Simulation summary

At the HSE level, an N vacancy near the interface of Si2N2O on Si(001) (4.3 Å into the amorphous Si2N2O from interface 1, at a site bonded to 3 Si) (remark: one site in one model; this method missed its lab check) shows a trap energy E_T − E_V for the 0/-1 transition, with respect to the a-Si2N2O valence band of 2.70 eV and a conduction band minimum of amorphous Si2N2O minus the (0/-1) charge transition level of 2.31 eV.